Computed values

Task: estimate the GGA-PBE result for RuMn2Pd (P4/mmm, tetragonal).
Answer: density of states within about 0.4 eV of the Fermi level 0.603 states/eV per atom and largest spin moment on one atom 3.349 μB